| Crystal | Space group | System | Method | Remark | Result | observed |
|---|---|---|---|---|---|---|
| ScBi3O4S2 | Amm2 | - | DFT (PBEsol) | - | V/N 17 A^3/atom | - |
| orthorhombic TiTaGe2Si2 | F222 | - | WC+SOC | - | electronic DOS in a window of about ±0.4 eV centered on the Fermi energy 0.311 states/eV per atom | - |
| cubic Mo4GaSe8 | F-43m | neutral antisite Mo on the Se sublattice (Mo(Se)) (4-fold site), relative to the pure elements, supercell of 26 atoms | PET-OMat-S (machine-learned potential) | - | ΔEf 4.0 eV | - |
| Mg7ZnO8 | Cmmm | F substituting for O (site 3 of 4), 1 in 16 | SevenNet-l3i5 (machine-learned potential) | - | ΔE_sub 1.2 eV | - |
| Li2In2SeS3 | C2 | P substituting for S (site 2 of 2), 8.33% P | DFT-LDA | - | total magnetic moment per cell 1 μB; maximum site-projected spin moment 0.272 μB | - |
| orthorhombic ordered ZnSe0.2Te0.8 | Imm2 | (100) face, 8.5 Å thin film | PBE+D3 | - | calculated band-gap energy 2.2 eV | - |
| CdI2-type ferrous bromide | - | ultrathin sheet, 4L | DFT-LDA | - | electronic DOS in a window of about ±0.2 eV centered on the Fermi energy 1.180 states/eV per atom; spin polarisation in the vicinity of the Fermi level -100 %; maximum site-projected spin moment 3.439 μB | - |
| hexagonal TaMoN2 | P-6m2 | neutral antisite Mo on the Ta sublattice (Mo(Ta)), 36-atom host supercell | DFT (PBEsol) | - | mean radial displacement of the defect's first coordination shell (positive outward) 0.010 Å; maximum host-atom displacement 0.016 Å | - |
| hexagonal TiNbAlC | P63mc | (11-20) face, 7.7 Å thin film | DFT (PBE) | - | average nearest-neighbor distance ⟨dNN⟩ 2.256 Å; slab thickness between the outermost nuclei 6.107 Å; minimum interatomic distance 2.039 Å | - |
| trigonal WNbS2Se2 | P3m1 | - | PBE+D3(BJ) | - | a-axis length 3.287 Å; lattice parameter c 12.35 Å | - |
| monoclinic Al4P2NAs | Pm | - | PET-OMat-S (machine-learned potential) | - | E_form -0.6 eV per atom | - |
| tetragonal CsCdIBr2 | P4/mmm | - | r2SCAN meta-GGA | - | max. Γ phonon freq. (computed cell) 162.0 cm-1 | - |
| orthorhombic In3P2As | Imm2 | (100) face, 8.4 Å thin film | r2SCAN meta-GGA | - | ionization potential 5.3 eV | - |
| monoclinic Sc2GaAlN4 | Cm | - | r2SCAN meta-GGA | - | E_form -1.4 eV per atom | - |
| rhombohedral aluminium carbide | - | - | DFT (PBE) | doubtful: it includes the strain energy of another functional's geometry | E_form -0.1 eV per atom | formation enthalpy -215.8 kJ/mol (298 K) |
| Te4Se5 | P1 | - | revPBE | doubtful: it includes the strain energy of another functional's geometry | enthalpy of mixing ΔH_mix with respect to pure P3121 tellurium and P3121 selenium -12.27 meV per atom | - |
| orthorhombic ordered In0.5Al0.5N | Pna21 | (100) face, 8.6 Å thin film | HSE06@PBE | - | ionization potential 6.1 eV | - |
| Na4Zn4SiCSe2 | I4mm | - | PW91 | - | hole effective mass (harmonic mean over directions) 1.408 m₀ | - |
| trigonal HfSnS2Te2 | P3m1 | ε_biaxial = -0.5%, strain plane (0001) | DFT-LDA | - | electronic DOS in a window of about ±0.4 eV centered on the Fermi energy 0.328 states/eV per atom | - |
| gallium(II) selenide (GaSe) | - | ultrathin sheet | PBEsol+D3(BJ) | - | E_vac − E_CBM 3.5 eV | - |
| tetragonal SrLaBi | I4/mmm | - | DFT (PBE) | - | a-axis length 4.894 Å; lattice parameter c 18.52 Å; ρ 6.523 g/cm^3; average nearest-neighbor distance ⟨dNN⟩ 3.479 Å; minimum interatomic distance 3.461 Å | - |
| trigonal Bi5SbSeTe5 | P3m1 | - | PBE+D3(BJ) | - | a-axis length 4.362 Å; lattice parameter c 23.47 Å | - |
| tetragonal Hf4CN2 | I-4m2 | (100) face, 9.0 Å thin film | DFT (PBEsol) | - | surface formation energy 1.8 J m-2 | - |
| 6H-silicon carbide | P63mc | P substitutional on Si (P(Si)) (site 1 of 3), substitution level 1/24 | RPBE | doubtful | total magnetic moment per cell 0.216 μB; maximum site-projected spin moment 0.024 μB | - |